HSE06 gives an O dangling bond (backed by one Si) with added CH3 near the interface of SiO2 on Si(001) (distance from interface 1 into the amorphous SiO2: 4.0 Å) (remark: one site in one model; the site was built around H, so may be tight; a lower structure may be missing; not checked against measurements) a binding energy (positive if bound) relative to a free CH3 radical (Fermi level at the VBM of Si) of 3.11 eV, a binding energy (positive if bound) relative to a free CH3 radical (Fermi level at mid-gap of Si) of 2.55 eV and a binding energy (positive if bound) relative to a free CH3 radical (Fermi level at the CBM of Si) of 1.98 eV.